DFT results

rhombohedral Al2O7Sb2Sr (R32, no. 155)
functional: r²SCAN
net magnetic moment μ: 0.00 Bohr magnetons per atom